First-principles data

crystal  symmetry  system  experiment  theory  remark  result
ordered Ba0.5Sr0.5Si2  F-43m, no. 216  -  -  PBEsol  without LO-TO splitting  highest optical phonon frequency at Γ 352 1/cm
Ca2La2Ir  P4/mmm, no. 123  -  -  optB88-vdW  -  volume per atom 36.3 Å³ per atom
rhombohedral LaGaO3  R-3c  +1.2% biaxial strain in the (0001) plane  unstrained LaGaO3 (orthorhombic, Pnma): static permittivity = 25 (at 1 MHz)  PBEsol  -  static ε_r 35.3
Al2SSeTe  Cm, no. 8  -  -  HSE06  -  calculated smallest valence-to-conduction band gap at the same k-point 2.158 eV
Cu2CoSnSe4  I-42m  -  -  PBEsol  -  enthalpy of formation -0.20 eV/atom
Na2MgZrS4  P2/m, no. 10  -  -  r2SCAN+D3(BJ)  -  electron band mass 0.59 m₀
NbSi  Pnma  -  -  PBEsol+DMFT  -  largest screened d-shell local moment in the paramagnetic phase 0.092 μ_B; maximum instantaneous local moment of a d shell 1.724 μ_B; quasiparticle mass enhancement 1.092
ordered Sc0.5Ga0.5N  R3m, no. 160  -  -  PBEsol  -  enthalpy of formation -1.08 eV/atom